r2SCAN run on InP (F-43m), Si on P's site at the In core of the perfect 60° dislocation, Burgers vector 1/2⟨110⟩, line along ⟨110⟩, glide plane (111), core structure: glide set, with a 5/7 ring and a single period, one defect per 16.7 Å of line finished: distance from Si to its nearest atom (at the core, charge -1) = 2.57 Å, Löwdin charge of Si (at the core, charge -1) = -0.26 e, distance of its best site from the core's centre (charge -1) = 3.3 Å, excess Voronoi volume of its best site in the clean core (charge -1) = 14.2 %